Calculated properties

| formula | symmetry | case | functional | remark | result |
|---|---|---|---|---|---|
| gaseous IMe⁺ | - | doublet, cation of: 1,3-dimethylimidazol-2-ylidene | ωB97X-D3(BJ) | - | ZPVE 3.496 eV |
| tetragonal WSi2 | I4/mmm, tetragonal | (001) top surface, current in that plane and perpendicular to [100], single crystal with fully diffuse surfaces | r2SCAN + a Boltzmann size-effect model | not checked against measurements; its bulk resistivity comes from a calculation that missed its lab check | resistivity at 295 K for a film thickness of 5 nm 23.3 uOhm cm; resistivity at 295 K for a film thickness of 10 nm 18.9 uOhm cm; resistivity at 295 K for a film thickness of 20 nm 16.4 uOhm cm |
| gallium dangling bond back-bonded to three arsenic atoms near the interface of Al2O3 with the (110) surface of In0.5Ga0.5As | - | 1.1 Å into the In0.5Ga0.5As from interface 1, the upper (110) face of In0.5Ga0.5As against Al2O3, Fermi level at the VBM of In0.5Ga0.5As, against H2 molecules | DFT (r2SCAN) | one site in one model; a charge may be bound only by the small cell; not checked against measurements | formation energy starting from the H-saturated site, charge state q = -1 1.29 eV |
| the aqueous cleavage of the Sn-O bond of Sn(OH)3-OZn(OH)(H2O)2 (a cluster model of an oxide of In, Ga, Zn or Sn, such as IGZO or ITO) by HF with H3O⁺ | - | 3 further explicit waters, etchant at 1 mol/L, its parts already together, a path on which the metal first binds the new group | r2SCAN-D4/SMD//B3LYP-D4 | this method missed its lab check; in ωB97M-V/SMD it lies below a neighboring minimum, so is no barrier from that side; includes the metal's uptake of water; the metal may hold too few waters; forms with a further bridge, which can be much lower, were left out | free energy of the third transition state (Sn-O bond breaking) with respect to the isolated reactants at 25 °C -147.3 kJ mol⁻¹ |
| amorphous phase of In-Ga-Zn-O with 3:2:1 cation stoichiometry | - | O atom (bonded to 1 In, 1 Ga and 2 Zn; 3.61 Å from the defect) at interstitial H (charge -1; as H on metal; nearest metals Zn at 1.8 Å, In at 1.9 Å, Ga at 2.9 Å, Zn at 3.1 Å and In at 3.1 Å) | LAK on r2SCAN geometries | such values missed their lab check; a learned potential made the glass; usually not the lowest form at this charge | nuclear quadrupole coupling constant C_Q of ¹⁷O -2.04 MHz |
| bare Ru(0001) surface | - | RuO4 adsorbed on a full inhibitor layer of trimethoxy(propyl)silane (bound by Si(nPr)(OMe)3 → SiC6H15O3* + ½ H2; 1.9 per nm²), less one molecule per cell,, 1.57 nm² cell | transition-state theory on rev-vdW-DF2//r2SCAN+rVV10 | not checked against measurements; its electronic state is in doubt; with estimated vibrations | Arrhenius desorption activation energy of the intact molecule at 250 °C 4.18 eV; common logarithm of k_des in s⁻¹ for the molecularly adsorbed species leaving intact at 150 °C -32.1; common logarithm of k_des in s⁻¹ for the molecularly adsorbed species leaving intact at 250 °C -22.6; common logarithm of k_des in s⁻¹ for the molecularly adsorbed species leaving intact at 350 °C -16.1 |
| amorphous In-Ga-Zn oxide (In:Ga:Zn = 2:1:1) | - | In atom (bonded to 6 O at 2.11 to 2.62 Å), defect-free, quenched sample 6 | HSE06 on r2SCAN geometries | such values missed their lab check, which had only other elements; a learned potential made the glass | quadrupole coupling constant C_Q of ¹¹⁵In 338 MHz |
| the gas-phase dissociative ionization e⁻ + Ge(OH)4 → Ge(OH)3 + OH⁺ + 2 e⁻ | - | - | B2GP-PLYP-D3(BJ)//ωB97X-D3(BJ) | not checked against measurements | thermochemical reaction threshold ΔE(0 K) 17.40 eV |
| surface reaction C2H2* + O* ⟶ CHC* + OH* on the Pt(111) slab | - | - | RPBE//rev-vdW-DF2 | - | barrier height from the separately adsorbed reactants 1.44 eV |
| alpha-Al2O3 | R-3c, rhombohedral | Cr_i | DFT (r2SCAN) | - | Cr–O nearest-neighbour bond length for charge +2 1.98 Å; Cr–O nearest-neighbour bond length for charge +1 2.04 Å; Cr–O nearest-neighbour bond length for charge 0 2.11 Å |
| the gas-phase reaction Zr(MeCp)2Me(OMe) + HF → Zr(MeCp)MeF(OMe) + MeCpH | - | - | ωB97M(2)//PBE0-D3(BJ) | not checked against measurements | ΔH_298K for the reaction -20.7 kJ mol⁻¹ |
| gaseous SiPh(OMe)⁺ | - | doublet, cation of: methoxo(phenyl)silicon | ωB97X-D3(BJ) | - | distance between the central Si atom and a coordinating C atom 1.810 Å; interatomic distance d(Si-O) 1.572 Å; angle C-Si-O 117 degrees |
| 2D GeS (monolayer, SnS prototype) | - | at -2% strain along the armchair axis with the other axis held, relaxed from a polar start | DFT (PBEsol) | not checked against measurements | armchair lattice parameter aac 3.951 Å; a_zigzag 3.736 Å; geometric thickness (between the outermost planes of atomic centers) 2.41 Å; off-center displacement of the metal ions along the armchair axis 0.296 Å; in-plane electric polarisation (P_2D) 333 pC/m; metal-ion effective charge averaged over its polar off-centering 5.2 e |
| complexation reaction [Au(H2O)4]³⁺ + C2H8N2 = [Au(C2H8N2)(H2O)2]³⁺ + 2 H2O in water | - | ligand, in any protonation state: ethylenediamine | PBE0-D3(BJ)/SMD//B3LYP-D4 with 12 explicit outer waters | the same calculation in ωB97M-V/SMD missed its lab check; the method's mean absolute error on like measurements is 2.2 log units; a structure keeps a stray imaginary mode | log10 of the complex formation constant at 25 °C 30.8 |
| reaction MoCp2Cl2* + Al(CH3)3* → MoCp2Cl* + Al(CH3)3Cl* on Mo(110) | - | - | r2SCAN+rVV10//rev-vdW-DF2 | the same calculation in rev-vdW-DF2 missed its lab check; the barrier may be far too high, as the path may not begin at the reactant's lowest pose; DFT didn't follow the whole path | barrier height from the separately adsorbed reactants 0.92 eV |
| unsupported 8-cation-layer ZrO2 (110) slab cleaved from the monoclinic P21/c phase | - | with 3 H2O taken up on each face per 39 Å² cell | r2SCAN+rVV10 | not checked against measurements | effective co-ordination number of cation layer 1, counting inwards from each face and averaging the two 6.6; effective co-ordination number of cation layer 2, counting inwards from each face and averaging the two 6.8; effective co-ordination number of cation layer 3, counting inwards from each face and averaging the two 6.7; effective co-ordination number of cation layer 4, counting inwards from each face and averaging the two 6.7 |